DFT results

According to HSE06+D3, LiH3N3C3Se3Cl (R3m) (under an applied pressure of 8 GPa) has a relative change in volume ΔV/V_0 of -21.64 %. According to DFT (PBEsol), Zr5Ti3Co2Ag6 (I4mm) (under an applied pressure of 5 GPa) has a relative change in volume ΔV/V_0 of -3.786 %. According to r2SCAN meta-GGA, Pt2Ni3Pb4 (P3m1) (under an applied pressure of 9 GPa) has a relative change in volume ΔV/V_0 of -6.452 %. At the r2SCAN+D3(BJ) level, S2As2O9 (P2_1/c) (under an applied pressure of 1.5 GPa) (remark: doubtful: two programs disagree under rVV10) shows a relative change in volume ΔV/V_0 of -6.218 %. According to r2SCAN meta-GGA, WTi2Si2C5 (R3m) (at 7.5 GPa) has a relative change in volume ΔV/V_0 of -3.407 %. At the DFT (PBEsol) level, ErZrBi (P4/nmm) (under an applied pressure of 4.5 GPa) shows a relative change in volume ΔV/V_0 of -5.830 %. According to r2SCAN meta-GGA, Bi2Sn3Sb6 (R3m) (under an applied pressure of 0.5 GPa) has a relative change in volume ΔV/V_0 of -1.220 %. At the r2SCAN meta-GGA level, Zr9Pd11 (I4/m) (under an applied pressure of 16 GPa) shows a relative change in volume ΔV/V_0 of -8.613 %. At the r2SCAN meta-GGA level, GaCoF6 (R-3) (at 2.5 GPa) shows a relative change in volume ΔV/V_0 of -5.272 %. At the HSE06+D3 level, Bi3S3O2 (I4/mmm) (under an applied pressure of 3 GPa) shows a relative change in volume ΔV/V_0 of -3.841 %. At the r2SCAN+rVV10 level, W2CrSe4Te2 (P3m1) (under an applied pressure of 4 GPa) shows a relative change in volume ΔV/V_0 of -7.477 %. According to DFT (PBEsol), CoCuO4 (I41md) (at 8 GPa) has a relative change in volume ΔV/V_0 of -3.514 %. According to r2SCAN meta-GGA, tetragonal chromium monoboride (under an applied pressure of 10 GPa) has a relative change in volume ΔV/V_0 of -2.845 %. At the r2SCAN meta-GGA level, V5Se4 (I4/m) (under an applied pressure of 8 GPa) shows a relative change in volume ΔV/V_0 of -5.867 %. At the r2SCAN meta-GGA level, HfV8Mo2W (P3m1) (under an applied pressure of 5 GPa) shows a relative change in volume ΔV/V_0 of -2.224 %. At the r2SCAN meta-GGA level, Pb2BiTaO6 (P4/mmm) (at 4 GPa) shows a relative change in volume ΔV/V_0 of -2.932 %. According to r2SCAN+D3(BJ), h-ditungsten trinitride (under an applied pressure of 1.5 GPa) has a relative change in volume ΔV/V_0 of -1.489 %. At the HSE06 hybrid DFT level, Pb2ZnWO6 (I4/m) (at 6 GPa) shows a relative change in volume ΔV/V_0 of -3.576 %. According to r2SCAN meta-GGA, TaMoSi2C4 (P3m1) (under an applied pressure of 6 GPa) has a relative change in volume ΔV/V_0 of -2.548 %. According to DFT (PBEsol), Fe4Ni5 (I4/m) (under an applied pressure of 10 GPa) has a relative change in volume ΔV/V_0 of -4.202 %. According to HSE06+D3, COS (carbonyl sulfide) (R3m) (under an applied pressure of 2 GPa) has a relative change in volume ΔV/V_0 of -19.35 %. At the r2SCAN meta-GGA level, V2Ir3Zn (P4/mmm) (under an applied pressure of 4.5 GPa) shows a relative change in volume ΔV/V_0 of -1.663 %. According to r2SCAN+D3(BJ), MoReS4 (P-3m1) (under an applied pressure of 1 GPa) has a relative change in volume ΔV/V_0 of -1.987 %. According to HSE06 hybrid DFT, Mg2PbHg4Se7 (R3m) (under an applied pressure of 2 GPa) has a relative change in volume ΔV/V_0 of -3.862 %. According to DFT (PBEsol), Fe3CoAl4 (P4/mmm) (under an applied pressure of 2 GPa) has a relative change in volume ΔV/V_0 of -1.009 %. According to r2SCAN meta-GGA, Sr2Zn4Ga3Sn (P-4m2) (under an applied pressure of 2 GPa) has a relative change in volume ΔV/V_0 of -3.291 %. At the HSE06+D3 level, GeS2 (germanium disulfide) (P4_2/nmc) (under an applied pressure of 1 GPa) shows a relative change in volume ΔV/V_0 of -4.632 %. At the r2SCAN meta-GGA level, Ca2PdAu3In2 (P3m1) (under an applied pressure of 2 GPa) shows a relative change in volume ΔV/V_0 of -2.394 %. At the HSE06 hybrid DFT level, 6H-Ba3SrTa2O9 (under an applied pressure of 6 GPa) shows a relative change in volume ΔV/V_0 of -5.739 %. At the r2SCAN meta-GGA level, BaBiF6 (R-3m) (under an applied pressure of 2 GPa) shows a relative change in volume ΔV/V_0 of -3.247 %. At the r2SCAN+rVV10 level, Hf3Mo2Se9Te (P3m1) (at 0.5 GPa) shows a relative change in volume ΔV/V_0 of -1.428 %. At the r2SCAN meta-GGA level, Ag6AsPS6 (R3) (under an applied pressure of 0.5 GPa) shows a relative change in volume ΔV/V_0 of -1.524 %.